Relaxed structures from a DFT study of vanadium (V, which isn't a vacancy) on Al's site in Al2O3 (R-3c)

They can include metastable forms and reference structures, such as a clean host or a free molecule. Learned potentials proposed many of the starting structures, and made any amorphous part.

A periodic cell (Al75O114V, net moment 2 μB), relaxed in DD-r2SCAN (32.2% exact exchange):
190
Lattice="4.7188 10.8976 -4.2966 7.0782 -9.5354 -4.2966 -11.797 -1.3622 -4.2966" pbc="T T T"
O -0.722 -1.472 -11.815
O 1.642 0.105 -11.805
O -0.917 1.361 -11.805
Al 0.001 -0.002 -10.975
Al 0 -2.724 -10.502
Al -2.36 1.362 -10.497
Al 2.359 1.362 -10.497
O -1.63 -5.332 -9.665
O -3.805 -4.083 -9.666
O 0.913 -4.086 -9.666
O -1.637 -2.833 -9.667
O 3.079 -2.831 -9.669
O -3.995 -1.252 -9.669
O 0.722 -1.252 -9.665
O 5.44 -1.249 -9.669
O -1.446 0 -9.665
O 3.273 0.001 -9.665
O -3.996 1.251 -9.665
O 0.722 1.252 -9.663
O 5.441 1.253 -9.669
O -1.637 2.835 -9.663
O 3.082 2.835 -9.665
O -3.805 4.087 -9.665
O 0.913 4.086 -9.663
O -1.637 5.339 -9.665
Al -4.719 -5.438 -8.82
Al 0.002 -5.448 -8.828
Al -2.36 -1.362 -8.832
Al 2.359 -1.36 -8.831
Al 7.076 -1.354 -8.832
Al -4.718 2.724 -8.831
Al -0.001 2.724 -8.828
Al 4.718 2.724 -8.832
Al -2.36 6.811 -8.832
Al -2.358 -4.086 -8.353
Al 2.35 -4.081 -8.355
Al -4.718 -0.001 -8.357
Al -0.001 -0.001 -8.353
Al 4.718 0.001 -8.357
Al 9.438 -0.002 -8.356
Al -2.36 4.087 -8.353
Al 2.36 4.086 -8.353
Al -4.72 8.171 -8.353
Al -4.719 -8.173 -8.327
O -0.913 -9.534 -7.518
O -3.081 -8.286 -7.508
O -5.441 -6.698 -7.508
O -0.725 -6.701 -7.518
O -3.272 -5.441 -7.508
O 1.443 -5.449 -7.518
O -5.444 -4.196 -7.518
O -0.722 -4.197 -7.517
O 3.972 -4.183 -7.515
O -3.083 -2.615 -7.519
O 1.631 -2.61 -7.519
O 6.354 -2.601 -7.522
O -5.629 -1.365 -7.521
O -0.915 -1.364 -7.521
O 3.803 -1.359 -7.519
O 8.524 -1.361 -7.519
O -3.085 -0.112 -7.523
O 1.636 -0.108 -7.517
O 6.355 -0.106 -7.521
O -5.439 1.472 -7.519
O -0.723 1.472 -7.517
O 3.997 1.471 -7.523
O 8.714 1.47 -7.518
O -3.271 2.724 -7.517
O 1.445 2.725 -7.517
O 6.165 2.724 -7.519
O -5.436 3.978 -7.519
O -0.724 3.975 -7.517
O 3.998 3.976 -7.521
O 8.707 3.974 -7.508
O -7.8 5.561 -7.518
O -3.084 5.561 -7.521
O 1.634 5.557 -7.517
O -5.633 6.81 -7.517
O -0.914 6.813 -7.523
O -3.083 8.064 -7.519
Al -7.081 -6.812 -6.679
Al -2.359 -6.809 -6.679
Al 2.356 -6.812 -6.681
Al -4.72 -2.726 -6.682
Al -0.003 -2.724 -6.682
Al 4.717 -2.72 -6.685
Al 9.438 -2.722 -6.681
Al -7.074 1.361 -6.685
Al -2.359 1.358 -6.686
Al 2.362 1.365 -6.686
Al 7.079 1.362 -6.682
Al -0.005 5.45 -6.686
Al 4.719 5.446 -6.682
Al -4.718 5.451 -6.682
Al -2.361 9.536 -6.682
Al 2.357 -9.536 -6.209
Al -4.719 -5.449 -6.201
Al -0.001 -5.449 -6.206
Al 4.7 -5.435 -6.205
Al -7.078 -1.364 -6.209
Al -2.364 -1.368 -6.212
Al 2.357 -1.363 -6.208
Al 7.078 -1.361 -6.209
Al -9.416 2.733 -6.205
Al -4.719 2.726 -6.208
Al -0.001 2.724 -6.205
Al 4.725 2.724 -6.212
Al -2.363 6.817 -6.212
Al 2.36 6.81 -6.208
Al 7.078 6.81 -6.206
O 3.078 -8.064 -5.369
O 0.912 -6.811 -5.371
O -1.637 -5.56 -5.368
O 3.073 -5.557 -5.368
O -8.714 -3.978 -5.371
O -3.998 -3.977 -5.369
O 0.722 -3.977 -5.369
O 5.44 -3.972 -5.369
O -6.166 -2.725 -5.373
O -1.448 -2.728 -5.373
O 3.271 -2.722 -5.368
O -8.713 -1.475 -5.369
O -3.999 -1.475 -5.372
O 0.721 -1.476 -5.371
O 5.442 -1.472 -5.372
O -6.356 0.109 -5.372
O -1.645 0.102 -5.386
O 3.086 0.107 -5.371
O -8.52 1.361 -5.369
O -3.81 1.36 -5.371
O 0.913 1.361 -5.364
O 5.635 1.361 -5.372
O -6.353 2.614 -5.368
O -1.637 2.615 -5.364
O 3.093 2.611 -5.386
O -3.999 4.199 -5.371
O 0.723 4.196 -5.364
O 5.445 4.197 -5.373
O 3.276 5.45 -5.371
O -1.45 5.46 -5.386
O 0.723 6.705 -5.371
O 5.442 6.7 -5.369
O 3.08 8.281 -5.368
O 0.912 9.536 -5.372
O 5.597 -6.794 -5.331
O 7.833 -5.537 -5.331
Al 4.709 -8.179 -4.524
Al -2.361 -4.088 -4.534
Al 2.357 -4.084 -4.531
Al -9.429 -0.006 -4.524
Al -4.725 -0.006 -4.535
Al -0.011 -0.014 -4.54
Al 4.726 -0.003 -4.535
Al -2.366 4.102 -4.54
Al 2.376 4.084 -4.54
Al 4.717 8.17 -4.531
Al 2.357 -6.81 -4.056
Al -4.72 -2.725 -4.06
Al -0.001 -2.735 -4.058
Al 4.716 -2.725 -4.059
Al 2.377 1.345 -4.07
Al -7.078 1.364 -4.059
Al -2.384 1.355 -4.07
Al 0.005 5.473 -4.07
Al 4.727 5.454 -4.058
O 1.635 -5.338 -3.221
O -0.916 -4.093 -3.222
O 3.805 -4.088 -3.221
O -3.085 -2.838 -3.222
O 1.637 -2.837 -3.222
O -5.447 -1.254 -3.224
O -0.724 -1.28 -3.218
O 3.996 -1.253 -3.222
O -3.285 -0.008 -3.226
O 1.444 -0.001 -3.219
O -0.768 1.17 -3.25
O 4.008 1.246 -3.226
O -5.443 1.252 -3.222
O -3.083 2.836 -3.219
O 1.73 2.837 -3.25
O 3.829 4.1 -3.218
O -0.963 4.166 -3.249
O 1.637 5.337 -3.219
Al -2.363 -1.366 -2.388
Al 2.361 -1.364 -2.385
V -0.001 2.724 -2.405
Al -0.004 -0.023 -1.908
O 0.915 -1.371 -1.071
O -1.64 -0.113 -1.072
O 0.725 1.434 -1.034

A periodic cell (Al75O114V, charge -1, net moment 3 μB), relaxed in DD-r2SCAN (32.2% exact exchange):
190
Lattice="4.7188 10.8976 -4.2966 7.0782 -9.5354 -4.2966 -11.797 -1.3622 -4.2966" pbc="T T T"
O -0.729 -1.474 -11.808
O 1.634 0.111 -11.818
O -0.915 1.364 -11.818
Al -0.001 0 -10.981
Al 0.003 -2.725 -10.502
Al -2.359 1.363 -10.504
Al 2.358 1.362 -10.514
O -1.638 -5.334 -9.663
O -3.806 -4.076 -9.657
O 0.912 -4.09 -9.665
O -1.634 -2.833 -9.666
O 3.078 -2.837 -9.673
O -3.988 -1.25 -9.672
O 0.722 -1.254 -9.672
O 5.441 -1.251 -9.672
O -1.446 -0.002 -9.672
O 3.273 -0.001 -9.678
O -3.99 1.254 -9.667
O 0.721 1.251 -9.678
O 5.441 1.253 -9.672
O -1.638 2.838 -9.673
O 3.081 2.835 -9.678
O -3.805 4.086 -9.667
O 0.911 4.086 -9.672
O -1.64 5.34 -9.665
Al -0.002 -5.453 -8.831
Al -4.725 -5.439 -8.821
Al -2.358 -1.361 -8.828
Al 2.359 -1.36 -8.836
Al 7.074 -1.361 -8.828
Al -4.717 2.722 -8.829
Al 0 2.722 -8.836
Al 4.715 2.724 -8.836
Al -2.363 6.813 -8.831
Al -4.717 -8.166 -8.358
Al -2.357 -4.089 -8.355
Al 2.356 -4.087 -8.357
Al -4.721 -0.007 -8.35
Al 0.002 0.003 -8.355
Al 4.713 0.001 -8.355
Al 9.436 0.003 -8.355
Al -2.36 4.088 -8.357
Al 2.36 4.081 -8.356
Al -4.728 8.171 -8.358
O -0.915 -9.538 -7.522
O -3.082 -8.283 -7.522
O -5.447 -6.701 -7.509
O -0.722 -6.703 -7.521
O 1.446 -5.45 -7.52
O -3.273 -5.444 -7.512
O -5.443 -4.203 -7.514
O -0.721 -4.199 -7.52
O 3.988 -4.195 -7.519
O -3.07 -2.619 -7.515
O 1.632 -2.62 -7.523
O 6.354 -2.611 -7.519
O -5.582 -1.396 -7.524
O -0.911 -1.361 -7.52
O 3.81 -1.384 -7.55
O 8.52 -1.349 -7.515
O -3.08 -0.112 -7.519
O 1.64 -0.117 -7.54
O 6.351 -0.109 -7.52
O -5.421 1.48 -7.514
O -0.745 1.478 -7.55
O 3.998 1.479 -7.54
O 8.713 1.476 -7.52
O -3.269 2.729 -7.519
O 1.437 2.723 -7.54
O 6.17 2.724 -7.523
O -5.441 3.978 -7.519
O -0.727 3.981 -7.523
O 4.011 3.991 -7.55
O 8.714 3.977 -7.52
O -7.797 5.561 -7.514
O -3.085 5.558 -7.52
O 1.635 5.555 -7.52
O -5.632 6.806 -7.509
O -0.918 6.808 -7.52
O -3.086 8.062 -7.521
Al -7.081 -6.811 -6.682
Al -2.36 -6.811 -6.685
Al 2.36 -6.81 -6.682
Al -4.706 -2.735 -6.681
Al -0.001 -2.726 -6.679
Al 4.718 -2.723 -6.684
Al 9.438 -2.708 -6.681
Al -7.066 1.366 -6.681
Al -2.359 1.36 -6.684
Al 2.358 1.362 -6.662
Al 7.077 1.363 -6.679
Al -4.72 5.446 -6.682
Al -0.002 5.448 -6.679
Al 4.716 5.448 -6.684
Al -2.361 9.535 -6.685
Al 2.356 -9.532 -6.205
Al -4.722 -5.453 -6.205
Al -0.001 -5.451 -6.208
Al 4.715 -5.444 -6.208
Al -7.057 -1.352 -6.207
Al -2.357 -1.363 -6.203
Al 2.361 -1.37 -6.221
Al 7.075 -1.359 -6.203
Al -9.459 2.738 -6.207
Al -4.714 2.723 -6.208
Al -0.009 2.725 -6.221
Al 4.723 2.731 -6.221
Al -2.362 6.811 -6.208
Al 2.356 6.807 -6.203
Al 7.074 6.805 -6.208
O 3.14 0.059 -5.458
O 0.839 1.336 -5.458
O 3.096 2.691 -5.458
O 3.084 -8.063 -5.368
O 0.916 -6.813 -5.377
O 5.626 -6.807 -5.369
O -1.639 -5.559 -5.376
O 3.081 -5.56 -5.37
O -8.717 -3.984 -5.369
O -3.997 -3.981 -5.369
O 0.72 -3.984 -5.37
O 5.438 -3.975 -5.368
O -6.161 -2.727 -5.367
O -1.449 -2.734 -5.376
O 3.27 -2.735 -5.376
O -8.715 -1.478 -5.374
O -3.988 -1.478 -5.361
O 0.719 -1.486 -5.377
O 5.446 -1.477 -5.37
O -1.644 0.108 -5.37
O -8.521 1.365 -5.374
O -3.803 1.363 -5.368
O 5.644 1.366 -5.377
O -6.35 2.616 -5.369
O -1.645 2.62 -5.376
O -3.997 4.197 -5.37
O 0.712 4.206 -5.377
O 5.45 4.2 -5.376
O -1.452 5.453 -5.37
O 3.273 5.455 -5.37
O 0.715 6.707 -5.376
O 5.44 6.697 -5.368
O 3.072 8.277 -5.361
O 0.909 9.537 -5.369
O 7.787 -5.539 -5.334
O -6.333 0.111 -5.334
Al -9.438 0 -4.554
Al 4.721 -8.172 -4.535
Al -2.36 -4.09 -4.532
Al 2.355 -4.088 -4.532
Al -4.708 -0.001 -4.525
Al 0.009 -0.001 -4.53
Al 4.713 0.009 -4.53
Al -2.36 4.09 -4.532
Al 2.353 4.077 -4.53
Al 4.711 8.163 -4.525
Al 2.359 -6.813 -4.06
Al -4.723 -2.727 -4.058
Al -0.006 -2.72 -4.054
Al 4.715 -2.719 -4.061
Al -7.074 1.355 -4.061
Al -2.354 1.362 -4.061
V 2.358 1.362 -4.051
Al 4.715 5.443 -4.061
Al 0.005 5.45 -4.054
O 1.638 -5.346 -3.222
O -0.918 -4.089 -3.223
O 3.805 -4.089 -3.223
O 1.632 -2.858 -3.217
O -3.093 -2.845 -3.218
O -5.439 -1.256 -3.215
O -0.778 -1.28 -3.227
O 3.995 -1.26 -3.223
O 1.341 -0.136 -3.173
O -3.279 0.003 -3.218
O 4.164 1.23 -3.173
O -5.44 1.255 -3.213
O -0.73 1.255 -3.223
O -3.086 2.834 -3.223
O 1.569 2.992 -3.173
O -0.933 4.101 -3.217
O 3.81 4.089 -3.223
O 1.638 5.399 -3.227
Al -2.376 -1.37 -2.385
Al 2.355 -1.376 -2.384
Al -0.011 2.733 -2.384
Al -0.003 -0.025 -1.91
O -1.641 -0.114 -1.07
O 0.717 1.474 -1.077
O 0.902 -1.384 -1.038

A periodic cell (Al75O114V, charge +1, net moment 1 μB), relaxed in r2SCAN:
190
Lattice="4.7594 10.9914 -4.332 7.1392 -9.6175 -4.332 -11.8986 -1.3739 -4.332" pbc="T T T"
O -0.729 -1.485 -11.913
O 1.648 0.116 -11.917
O -0.925 1.371 -11.908
Al 0 -0.006 -11.065
Al 0.001 -2.748 -10.585
Al -2.383 1.372 -10.577
Al 2.38 1.372 -10.578
O -1.642 -5.376 -9.745
O -3.836 -4.126 -9.748
O 0.922 -4.12 -9.745
O -1.651 -2.858 -9.747
O 3.113 -2.864 -9.741
O -4.03 -1.264 -9.748
O 0.73 -1.263 -9.746
O 5.49 -1.264 -9.747
O -1.457 0 -9.744
O 3.302 -0.002 -9.747
O -4.032 1.261 -9.746
O 0.728 1.263 -9.746
O 5.487 1.261 -9.748
O -1.651 2.859 -9.745
O 3.107 2.859 -9.746
O -3.838 4.122 -9.745
O 0.92 4.121 -9.746
O -1.653 5.384 -9.743
Al -4.763 -5.476 -8.886
Al 0.006 -5.493 -8.901
Al -2.38 -1.374 -8.905
Al 2.381 -1.375 -8.907
Al 7.138 -1.359 -8.908
Al -4.76 2.746 -8.909
Al 0 2.747 -8.905
Al 4.757 2.746 -8.906
Al -2.381 6.871 -8.905
Al -4.768 -8.242 -8.363
Al -2.376 -4.118 -8.418
Al 2.373 -4.117 -8.421
Al -4.759 -0.002 -8.423
Al 0 -0.002 -8.419
Al 4.759 -0.001 -8.423
Al 9.522 -0.005 -8.421
Al -2.382 4.122 -8.42
Al 2.382 4.122 -8.422
Al -4.759 8.242 -8.419
O -0.922 -9.614 -7.581
O -3.11 -8.354 -7.58
O -5.491 -6.754 -7.575
O -0.73 -6.757 -7.582
O -3.303 -5.495 -7.581
O 1.461 -5.496 -7.58
O -5.493 -4.234 -7.582
O -0.727 -4.233 -7.578
O 4.047 -4.247 -7.582
O -3.11 -2.637 -7.581
O 1.653 -2.638 -7.578
O 6.417 -2.645 -7.585
O -5.682 -1.377 -7.583
O -0.922 -1.374 -7.579
O 3.841 -1.378 -7.582
O 8.597 -1.377 -7.584
O -3.11 -0.112 -7.581
O 1.652 -0.113 -7.581
O 6.411 -0.116 -7.582
O -5.488 1.483 -7.582
O -0.728 1.486 -7.577
O 4.03 1.483 -7.582
O 8.79 1.481 -7.581
O -3.301 2.748 -7.579
O 1.457 2.749 -7.579
O 6.216 2.745 -7.58
O -5.488 4.01 -7.581
O -0.729 4.01 -7.577
O 4.03 4.009 -7.579
O 8.787 4.009 -7.579
O -7.867 5.607 -7.58
O -3.107 5.606 -7.575
O 1.652 5.607 -7.581
O -5.681 6.871 -7.578
O -0.923 6.869 -7.579
O -3.11 8.132 -7.58
Al 2.381 1.373 -6.751
Al 0.002 5.496 -6.759
Al -7.147 -6.869 -6.732
Al -2.376 -6.865 -6.735
Al 2.367 -6.876 -6.737
Al -4.76 -2.747 -6.74
Al -0.001 -2.748 -6.74
Al 4.767 -2.745 -6.743
Al 9.523 -2.74 -6.737
Al -7.135 1.365 -6.744
Al -2.381 1.372 -6.749
Al 7.138 1.371 -6.739
Al -4.762 5.498 -6.742
Al 4.76 5.496 -6.741
Al -2.38 9.617 -6.74
Al 2.375 -9.617 -6.258
Al -0.002 -5.494 -6.252
Al -7.14 -1.377 -6.257
Al -2.383 -1.375 -6.258
Al 2.384 -1.38 -6.26
Al 7.144 -1.375 -6.256
Al -4.769 2.745 -6.264
Al 0.002 2.748 -6.259
Al 4.763 2.746 -6.258
Al -9.476 2.771 -6.252
Al -2.379 6.871 -6.256
Al 2.386 6.878 -6.265
Al 7.137 6.87 -6.251
Al -4.761 -5.494 -6.244
Al 4.7 -5.485 -6.226
O 3.106 -8.13 -5.417
O 0.917 -6.872 -5.415
O 5.656 -6.854 -5.385
O -1.653 -5.606 -5.415
O 3.087 -5.606 -5.405
O 7.902 -5.602 -5.395
O -8.791 -4.01 -5.414
O -4.032 -4.01 -5.414
O 0.726 -4.01 -5.412
O 5.497 -4.027 -5.425
O 3.306 -2.757 -5.418
O -6.219 -2.749 -5.415
O -1.458 -2.745 -5.414
O -8.795 -1.482 -5.416
O -4.033 -1.485 -5.416
O 0.733 -1.489 -5.417
O 5.492 -1.495 -5.417
O -6.415 0.111 -5.417
O -1.653 0.116 -5.416
O 3.112 0.105 -5.417
O -8.603 1.372 -5.42
O -3.842 1.377 -5.414
O 0.922 1.373 -5.411
O 5.682 1.37 -5.417
O -6.415 2.636 -5.417
O -1.65 2.646 -5.403
O 3.109 2.634 -5.415
O -4.044 4.231 -5.419
O 0.739 4.232 -5.405
O 5.487 4.233 -5.414
O -1.451 5.488 -5.406
O 3.306 5.505 -5.419
O 0.733 6.766 -5.421
O 5.489 6.76 -5.412
O 3.11 8.36 -5.416
O 0.924 9.623 -5.417
Al 4.741 -8.26 -4.558
Al -2.38 -4.12 -4.578
Al 2.368 -4.116 -4.563
Al -9.502 -0.001 -4.558
Al -4.768 -0.006 -4.577
Al 0.002 -0.013 -4.593
Al 4.769 -0.006 -4.576
Al -2.417 4.127 -4.607
Al 2.407 4.135 -4.596
Al 4.759 8.241 -4.569
Al 2.371 -6.87 -4.082
Al -0.003 -2.751 -4.091
Al -4.761 -2.747 -4.091
Al 4.752 -2.748 -4.088
Al 2.396 1.343 -4.113
Al -7.137 1.378 -4.09
Al -2.41 1.371 -4.107
Al 0.036 5.538 -4.131
Al 4.769 5.502 -4.092
O -3.11 -2.858 -3.25
O -5.49 -1.262 -3.25
O -0.732 -1.259 -3.25
O 4.028 -1.263 -3.251
O -3.306 0.002 -3.251
O -5.489 1.263 -3.252
O -0.743 1.252 -3.265
O 4.031 1.259 -3.253
O -0.88 4.11 -3.25
O 3.84 4.121 -3.252
O 1.648 -5.383 -3.245
O -0.923 -4.12 -3.249
O 3.837 -4.123 -3.25
O 1.648 -2.857 -3.248
O 1.45 0.002 -3.244
O 1.679 2.838 -3.244
O -3.098 2.871 -3.241
O 1.657 5.376 -3.248
Al -2.388 -1.372 -2.41
Al 2.383 -1.377 -2.406
V -0.003 2.784 -2.406
Al -0.001 -0.035 -1.924
O 0.923 -1.377 -1.08
O -1.648 -0.104 -1.087
O 0.711 1.483 -1.073

A periodic cell (Al75O114V, net moment 2 μB), relaxed in r2SCAN:
190
Lattice="4.7594 10.9914 -4.332 7.1392 -9.6175 -4.332 -11.8986 -1.3739 -4.332" pbc="T T T"
O -0.729 -1.484 -11.912
O 1.656 0.106 -11.902
O -0.925 1.373 -11.902
Al 0.001 -0.002 -11.068
Al 0 -2.747 -10.587
Al -2.38 1.374 -10.582
Al 2.379 1.374 -10.582
O -1.646 -5.379 -9.744
O -3.838 -4.118 -9.745
O 0.921 -4.121 -9.745
O -1.651 -2.858 -9.747
O 3.106 -2.856 -9.749
O -4.03 -1.263 -9.749
O 0.728 -1.263 -9.745
O 5.487 -1.26 -9.748
O -1.459 0 -9.744
O 3.301 0.001 -9.745
O -4.03 1.262 -9.745
O 0.728 1.263 -9.742
O 5.488 1.264 -9.749
O -1.651 2.859 -9.742
O 3.108 2.859 -9.744
O -3.838 4.122 -9.745
O 0.921 4.121 -9.742
O -1.651 5.384 -9.744
Al -4.761 -5.484 -8.895
Al 0.002 -5.495 -8.903
Al -2.381 -1.374 -8.907
Al 2.379 -1.372 -8.905
Al 7.137 -1.366 -8.906
Al -4.758 2.747 -8.905
Al -0.001 2.748 -8.902
Al 4.759 2.747 -8.907
Al -2.38 6.87 -8.907
Al -4.76 -8.244 -8.396
Al -2.378 -4.121 -8.42
Al 2.371 -4.117 -8.421
Al -4.759 -0.001 -8.423
Al -0.001 -0.001 -8.42
Al 4.759 0.001 -8.423
Al 9.52 -0.002 -8.423
Al -2.381 4.123 -8.42
Al 2.38 4.121 -8.42
Al -4.76 8.241 -8.42
O -0.92 -9.616 -7.58
O -3.107 -8.357 -7.571
O -5.488 -6.756 -7.57
O -0.731 -6.758 -7.58
O -3.3 -5.488 -7.57
O 1.455 -5.496 -7.58
O -5.491 -4.232 -7.58
O -0.729 -4.233 -7.579
O 4.007 -4.22 -7.577
O -3.11 -2.637 -7.581
O 1.646 -2.633 -7.581
O 6.409 -2.624 -7.584
O -5.678 -1.377 -7.583
O -0.923 -1.376 -7.582
O 3.836 -1.371 -7.581
O 8.598 -1.373 -7.581
O -3.111 -0.113 -7.585
O 1.65 -0.109 -7.578
O 6.41 -0.107 -7.583
O -5.486 1.485 -7.581
O -0.729 1.485 -7.578
O 4.032 1.484 -7.585
O 8.79 1.483 -7.58
O -3.3 2.747 -7.578
O 1.457 2.748 -7.578
O 6.218 2.747 -7.581
O -5.483 4.012 -7.581
O -0.73 4.01 -7.578
O 4.032 4.011 -7.582
O 8.782 4.008 -7.57
O -7.868 5.609 -7.58
O -3.111 5.609 -7.582
O 1.648 5.605 -7.578
O -5.682 6.869 -7.579
O -0.922 6.872 -7.585
O -3.109 8.133 -7.581
Al -7.142 -6.87 -6.736
Al -2.38 -6.867 -6.736
Al 2.377 -6.87 -6.738
Al -4.76 -2.749 -6.739
Al -0.003 -2.748 -6.739
Al 4.758 -2.745 -6.742
Al 9.519 -2.746 -6.738
Al -7.136 1.373 -6.742
Al -2.379 1.37 -6.743
Al 2.382 1.377 -6.743
Al 7.14 1.374 -6.739
Al -4.758 5.497 -6.739
Al -0.005 5.497 -6.743
Al 4.76 5.493 -6.739
Al -2.381 9.618 -6.739
Al 2.378 -9.618 -6.258
Al -0.001 -5.496 -6.255
Al 4.744 -5.484 -6.254
Al -7.139 -1.375 -6.258
Al -2.384 -1.379 -6.26
Al 2.378 -1.375 -6.257
Al 7.139 -1.373 -6.258
Al -4.76 2.749 -6.257
Al -0.001 2.748 -6.253
Al 4.765 2.747 -6.26
Al -9.502 2.755 -6.254
Al -2.383 6.875 -6.26
Al 2.38 6.869 -6.257
Al 7.139 6.869 -6.255
Al -4.76 -5.496 -6.25
O 3.105 -8.134 -5.413
O 0.92 -6.87 -5.415
O 5.645 -6.854 -5.373
O -1.651 -5.608 -5.413
O 3.101 -5.605 -5.412
O 7.899 -5.584 -5.373
O -8.79 -4.012 -5.415
O -4.032 -4.011 -5.413
O 0.728 -4.012 -5.413
O 5.487 -4.007 -5.414
O -1.46 -2.752 -5.417
O -6.219 -2.749 -5.417
O 3.3 -2.746 -5.412
O -8.788 -1.488 -5.413
O -4.033 -1.488 -5.416
O 0.728 -1.489 -5.416
O 5.489 -1.485 -5.416
O -6.411 0.11 -5.416
O -1.659 0.103 -5.429
O 3.112 0.108 -5.415
O -8.594 1.372 -5.414
O -3.842 1.372 -5.415
O 0.921 1.373 -5.408
O 5.684 1.373 -5.416
O -6.408 2.637 -5.412
O -1.652 2.638 -5.408
O 3.119 2.634 -5.429
O -4.034 4.235 -5.416
O 0.73 4.233 -5.408
O 5.492 4.233 -5.417
O -1.461 5.506 -5.429
O 3.304 5.497 -5.416
O 0.729 6.763 -5.415
O 5.489 6.758 -5.413
O 3.107 8.352 -5.412
O 0.92 9.618 -5.416
Al 4.749 -8.25 -4.563
Al -2.382 -4.123 -4.573
Al 2.378 -4.12 -4.571
Al -9.509 -0.005 -4.563
Al -4.766 -0.006 -4.574
Al -0.01 -0.014 -4.579
Al 4.767 -0.002 -4.574
Al -2.387 4.137 -4.579
Al 2.396 4.12 -4.579
Al 4.758 8.241 -4.571
Al 2.378 -6.869 -4.088
Al -0.001 -2.758 -4.089
Al -4.761 -2.749 -4.091
Al 4.756 -2.748 -4.091
Al -7.138 1.376 -4.091
Al -2.404 1.368 -4.101
Al 2.396 1.356 -4.101
Al 0.007 5.519 -4.101
Al 4.768 5.5 -4.089
O -5.493 -1.265 -3.251
O -3.313 -0.007 -3.252
O -0.774 1.182 -3.276
O 4.041 1.257 -3.252
O 1.742 2.861 -3.276
O -0.97 4.2 -3.276
O 1.649 -5.384 -3.247
O -0.924 -4.128 -3.249
O 3.838 -4.123 -3.248
O -3.111 -2.862 -3.249
O 1.651 -2.861 -3.248
O -0.73 -1.289 -3.245
O 4.03 -1.264 -3.249
O 1.456 -0.001 -3.245
O -5.49 1.263 -3.249
O -3.109 2.861 -3.245
O 3.86 4.135 -3.245
O 1.652 5.383 -3.245
Al -2.383 -1.377 -2.41
Al 2.381 -1.376 -2.406
V -0.001 2.748 -2.426
Al -0.003 -0.019 -1.922
O 0.923 -1.382 -1.08
O -1.654 -0.113 -1.082
O 0.732 1.447 -1.041
